| Compound | Symmetry | System | Method | N(E) within ~0.4 eV of E_F [states/eV per atom] | Maximum local spin moment [μB] |
|---|---|---|---|---|---|
| NbCr3C4 | C2/m | spins alternating (010) planes | rev-vdW-DF2 | 0.797 | 1.549 |